Computed values

Within HSE06 ΔSCF on r²SCAN geometries, the complex formed by a Ti-on-Hf substitution and an Y-on-Hf substitution (Ti(Hf)–Y(Hf)) in m-HfO2 (charge -1, atom: Y with 7 O at 2.16 to 2.35 Å, part of the defect) (remark: such values missed their lab check, which had only other elements) is found to have a ΔEB(Y 3d) relative to Y_Hf (q = -1) of 0.20 eV. Within r²SCAN ΔSCF, the complex formed by a Be-on-Al substitution and an Y-on-Al substitution (Be(Al)–Y(Al)) in AlN (charge -1, atom: Y with 5 N at 2.13 to 2.75 Å, part of the defect) (remark: such values missed their lab check, which had only other elements) is found to have a ΔEB(Y 3d) relative to Y_Al (q = 0) of -0.61 eV, an initial-state term of ΔEB(Y 3d) (reference: Y on the Al site, defect charge 0) of -0.61 eV and a final-state screening term in ΔEB(Y 3d) relative to Y_Al(q = 0) of 0.00 eV. Within HSE06 ΔSCF on r²SCAN geometries, the complex formed by a Ge-on-Al substitution and an Y-on-Al substitution (Ge(Al)–Y(Al)) in α-Al2O3 (space group R-3c) (charge -1, atom: Y with 9 O at 2.05 to 3.07 Å, part of the defect) (remark: such values missed their lab check, which had only other elements) is found to have a ΔEB(Y 3d) relative to Y_Al (q = 0) of -0.40 eV. Within r²SCAN ΔSCF, the complex formed by an Al-on-Y substitution and an O vacancy (Al(Y)–V(O)) in cubic O3Y2 (charge +2, on the Y site with 6 O at 2.25 to 2.33 Å, atom: Y with 5 O at 2.15 to 2.30 Å, 2.4 Å from the defect) (remark: such values missed their lab check, which had only other elements) is found to have an yttrium 3d core-electron binding energy minus its value at the same site in the defect-free lattice of 0.81 eV, an Y 3d core-level shift with respect to the site-averaged pristine bulk value of 0.79 eV, an Y 3d initial-state CLS vs. the equivalent site in defect-free bulk of 0.82 eV and a core-hole screening component of the yttrium 3d XPS chemical shift vs. the same crystallographic site in the defect-free crystal of -0.01 eV. The complex formed by a Sc-on-Hf substitution and an Y-on-Zr substitution (Sc(Hf)–Y(Zr)) in ordered Hf0.5Zr0.5O2 (space group Pc) (polar orthorhombic phase, Hf and Zr in alternate (001) planes, charge 0, atom: Y with 7 O at 2.19 to 2.36 Å, part of the defect) was studied in HSE06 ΔSCF on r²SCAN geometries (remark: such values missed their lab check, which had only other elements), where its ΔEB(Y 3d) relative to Y_Hf (q = -1) equals 0.35 eV. The complex formed by an Y-on-La substitution and a La vacancy (Y(La)–V(La)) in hexagonal La2O3 (charge -3, atom: Y with 5 O at 2.19 to 2.50 Å, part of the defect) was studied in PBEsol ΔSCF on r²SCAN geometries (remark: such values missed their lab check, which had only other elements), where its ΔEB(Y 3d) relative to Y_La (q = 0) equals -0.52 eV.